First-principles data

r²SCAN+rVV10 gives ordered Ta$_{0.5}$Nb$_{1.5}$Se (C2/m, no. 12) an E$_{form}$ of -0.62 eV/atom. r2SCAN gives Y$_{15}$MoO$_{18}$(O$_2$)$_7$ (Cm, no. 8) an E$_{form}$ of -3.13 eV/atom. r2SCAN gives AuCd$_5$ (P$\bar{6}$2m, no. 189) an E$_{form}$ of -0.08 eV/atom. r2SCAN gives MnCo$_5$Al$_6$ (Cmmm, no. 65) an E$_{form}$ of -0.47 eV/atom. r2SCAN gives NaV$_4$O$_8$ (I4/m, no. 87) an E$_{form}$ of -2.57 eV/atom. Experiment gives RuSe2 (Pa-3) a formation enthalpy of -38.6 kcal/mol (298 K). r2SCAN predicts that RuSe$_2$ (Pnnm, no. 58) has an E$_{form}$ of -0.51 eV/atom. r²SCAN+rVV10 gives Zr$_3$O$_3$N$_2$ (Cmcm, no. 63) an E$_{form}$ of -2.94 eV/atom. r2SCAN gives Ti$_2$Co$_{12}$P$_7$ (P$\bar{6}$, no. 174) an E$_{form}$ of -0.65 eV/atom.